At the r²SCAN with HSE06 band edges level, an O-site vacancy in calcite-type ZnCO3 (in the growth that favours it most) shows a formation energy with Fermi level at valence band top (charge +2) of -2.12 eV, a formation energy with Fermi level at valence band top (charge +1) of 0.14 eV, a formation energy with Fermi level at valence band top (charge 0) of 2.60 eV, a formation energy with Fermi level at valence band top (charge -1) of 7.45 eV and a formation energy with Fermi level at valence band top (charge -2) of 12.89 eV. According to r²SCAN, the Ge(SeO3)2 (001) surface in P21/c (terminated by O over Se) has a surface energy of 0.67 J/m². According to r²SCAN, a substitutional Ge impurity at the Si site neighboring a substitutional Ge impurity at the Si site in low quartz (SiO2) (remark: Ge_Si–Ge_Si(-2) has rearranged away from the named sites; some electrons of Ge_Si–Ge_Si(-2) may be the host's own; the host may rearrange around Ge_Si–Ge_Si(-2)) has a transition level above valence band (0/-2) of 6.06 eV. At the HSE06 level, a substitutional C impurity at the B site neighboring a substitutional C impurity at the B site in c-BN (remark: some electrons of C_B–C_B(-4) may be the host's own; C_B–C_B(-4) may not be converged) shows a binding energy (positive if they attract) (C_B(-1) + C_B(-1) + 2 e⁻ → C_B–C_B(-4)) of 1.20 eV.